Computed values

| formula | symmetry | case | functional | remark | ionization potential [eV] |
|---|---|---|---|---|---|
| chalcopyrite CuGaTe2 | I-42d | (110) slab | r2SCAN+rVV10 | - | 4.88 |
| B4 Ca1 F2 O6 | P-1 | (001) slab | r2SCAN+rVV10 | - | 7.72 |
| ordered ZnSe0.5S0.5 | P-4m2 | (112) slab | r²SCAN | - | 6.10 |
| Mg1 O3 Se1 | Pnma | (001) slab | r2SCAN+rVV10 | - | 6.68 |
| Ge2 O6 Zr1 | P42/mnm | (101) slab | r²SCAN | - | 7.82 |
| I8 In2 Sr1 | C2/m | (110) slab | r2SCAN+rVV10 | - | 6.78 |
| Ca3 Ga2 O6 | P21/c | (111) slab | r²SCAN | - | 5.43 |
| Cl2 Se1 Sr2 | P-3m1 | (0001) slab | r²SCAN | - | 6.46 |
| NdMg2RuO6 | Pc | (010) surface | r²SCAN | 4f levels left out | 6.14 |
| HP-Bi2O3 | P31c | (10-10) slab | r2SCAN+rVV10 | - | 5.55 |
| Ge1 In2 Te1 | I-42d | (110) slab | r²SCAN | - | 4.81 |
| zinc-blende MgSe | F-43m | (110) surface | r²SCAN | - | 6.45 |
| MgHgTe2 | I-42d | (110) surface | r²SCAN | - | 5.61 |
| Ca1 Nb1 O4 | P-1 | (110) slab | r²SCAN | - | 6.17 |
| Cs2MgH4 | I4/mmm | (001) surface | r²SCAN | - | 3.00 |
| olivine-type LiNiPO4 | - | (010) slab | r2SCAN+U | - | 6.29 |
| Cd2MnTe3 | I-4m2 | (116) surface | r²SCAN | - | 5.64 |
| ordered Ba0.5Sr0.5CaSiO4 | P-3 | (01-11) slab | r²SCAN | - | 4.27 |
| Li3 Pa1 S4 | P2/c | (010) slab | r²SCAN | - | 6.09 |
| M'-YTaO4 | P2/c | (010) slab | r²SCAN | - | 7.87 |
| Ca1 F12 P2 | P-4m2 | (001) slab | r2SCAN+rVV10 | - | 10.85 |
| As1 Fe1 O3 | Pnma | (001) slab | r²SCAN | - | 5.90 |
| F5 Li1 Pb1 | C2/c | (110) slab | r²SCAN | - | 9.41 |
| As2 Se2 Te1 | C2/m | (100) slab | r²SCAN | - | 5.09 |
| Al1 Ca2 Cr1 O5 | Ima2 | (010) slab | r²SCAN | - | 4.79 |
| KGeP | P63mc | (21-30) surface | r²SCAN | - | 2.79 |
| Ba1 Li2 Te2 | I4/mmm | (103) slab | r²SCAN | - | 4.53 |
| Ag1 Cd1 Na1 S2 | P3m1 | (11-20) slab | r2SCAN+rVV10 | - | 5.26 |
| C1 N2 O1 Sr2 | R-3m | (10-14) slab | r²SCAN | - | 4.10 |
| Ge1 K1 N1 O1 | Pca21 | (010) slab | r²SCAN | - | 3.15 |
| Ca1 Li1 P1 | Pnma | (210) slab | r²SCAN | - | 4.26 |
| Cs1 O3 Sb1 | R-3 | (0001) slab | r2SCAN+rVV10 | - | 3.84 |